First-principles data

Within N12, Ga$_{5}$AlP$_{4}$Bi$_{2}$ (space group #25) is found to have an average DOS within approximately ±0.4 eV of the Fermi level of 0.066 states/eV per atom.

CaSc$_{2}$O$_{4}$ (space group #227) was studied in PBEsol, where its conduction-band effective mass equals 0.84 mₑ.

Within mBJ, Al$_{2}$NP (space group #156) (biaxial ε$_{∥}$ = +0.8%, (11-20) plane) is found to have a computed E$_{g}$ of 0.22 eV.

Within BEEF-vdW, CdPbTe$_{2}$ (space group #160) is found to have a ΔH$_{f}$ of -0.34 eV atom⁻¹.